Computed values

* strontium gallate(010) surface (space group P21/m, No. 11): r²SCAN ionization potential 5.04 eV
* Mg2PtO4(110) surface (space group P4322, No. 95): r2SCAN+rVV10 ionization potential 5.25 eV
* BiInTa2O8 (space group P-1), (001) surface: r2SCAN+rVV10 ionization potential 6.23 eV
* Ba4Ti3O10 (space group Fmm2), (010) surface: r²SCAN ionization potential 3.28 eV
* Mg2SeS(112) surface (space group P-4m2, No. 115): r²SCAN ionization potential 6.45 eV
* Sr3ZnPtO6 (space group R-3c), (11-20) surface: r2SCAN+rVV10 ionization potential 3.07 eV
* holmium aluminate perovskite(121) surface: r2SCAN+rVV10 (remark: 4f levels left out) ionization potential 6.74 eV
* Hf3TiO8 (space group P-1), (-112) surface: r²SCAN ionization potential 7.14 eV
* Be2C (space group Fm-3m), (111) surface: r²SCAN ionization potential 3.49 eV
* Ca2AlO4(001) surface (space group I4/mmm, No. 139): r²SCAN ionization potential 4.24 eV
* Li3CuF6 (space group R-3), (11-20) surface: r²SCAN ionization potential 8.02 eV
* Sr3GeO5(101) surface (space group I4/mcm, No. 140): r²SCAN ionization potential 4.58 eV